Calculated properties

r²SCAN run on Pt2NiAg (P4/mmm) finished: density of states within about 0.2 eV of the Fermi energy = 0.664 states/eV per atom, mean Fermi speed = 4.819 10⁵ m/s, spin polarization near the Fermi level = -47.54 %, largest local magnetic moment (spin contribution) = 1.043 Bohr magnetons
HSE06 run on alpha-Ti, (10-11) facet, 19.8 Å thin film finished: density of states within about 0.2 eV of the Fermi energy = 0.667 states/eV per atom
r2SCAN-L run on Ga1 Mg4 Zn1, (110) surface slab, thickness ≈ 12 Å (remark: doubtful) finished: density of states within about 0.2 eV of the Fermi energy = 0.466 states/eV per atom
PBEsol run on Ir3Zn (Imm2), (100) surface, 4.1 Å film finished: density of states within about 0.2 eV of the Fermi energy = 1.434 states/eV per atom
r2SCAN+D3(BJ) run on Ag1 Al3 Ge2 Sc3 (P-62m), (10-10) facet, 11.7 Å thin film finished: density of states within about 0.2 eV of the Fermi energy = 0.484 states/eV per atom
HSE06 run on B6 Mo1 Zr2 (P6/mmm), (10-10) facet, 4.6 Å thin film finished: density of states within about 0.2 eV of the Fermi energy = 0.302 states/eV per atom
r²SCAN run on Mo1 Pd7 (I4/mmm), (100) facet, 3.9 Å thin film finished: density of states within about 0.2 eV of the Fermi energy = 0.837 states/eV per atom
r2SCAN+D4 run on YbAu2 (I4/mmm) finished: density of states within about 0.2 eV of the Fermi energy = 0.306 states/eV per atom, mean Fermi speed = 7.333 10⁵ m/s
MS-PBEl run on Ag1 Pt5 (P4/mmm) finished: density of states within about 0.2 eV of the Fermi energy = 1.392 states/eV per atom
HSE06 run on Cu4MnTe4 (I-42m), (001) surface, 11.8 Å film finished: density of states within about 0.2 eV of the Fermi energy = 0.318 states/eV per atom, spin polarization near the Fermi level = 30.04 %, largest local magnetic moment (spin contribution) = 4.200 Bohr magnetons
r2SCAN+rVV10 run on La2 Pd2 Pt1 (Immm), (001) facet, 12.1 Å thin film finished: density of states within about 0.2 eV of the Fermi energy = 0.674 states/eV per atom
r²SCAN run on Cr2 V3 W6, (110) surface slab, thickness ≈ 8 Å, indices referred to the ordered cell, Mo substituted for the outermost Cr finished: density of states within about 0.2 eV of the Fermi energy = 0.719 states/eV per atom